PBEsol run on Cu₂Zn intermetallic (I4/mmm), (100) slab, 5.3 Å slab finished: calculated band gap = 0.00 eV